Simulation summary

Compound	Space group	Case	Functional	Result
CaLuS2	P4/mmm	-	TM	density of states within about 0.2 eV of the Fermi level 0.257 states/eV per atom; mean Fermi velocity 8.574 10⁵ m/s
Mg4SiGeO8	P3m1	-	LDA	electron effective mass 0.41 m_e
CdSnO3	Cmcm	-	r2SCAN	volume 12 Å³/atom
Pb4CdSTe4	R-3m	-	mBEEF	volume 31 Å³/atom
CsInSe	Cmcm	-	PBEsol	calculated band gap 0.0 eV
Sc2S2Te	Immm	-	r2SCAN	volume 25 Å³/atom
PtS2	Fd-3m	-	r2SCAN	lowest optical phonon at the zone centre (negative if imaginary) 94.41 cm⁻¹
Hf3ZrCN3	Pm-3m	(110)-plane biaxial strain: +1.6%, cell clamped out of plane	HSE06	calculated band gap 0.0 eV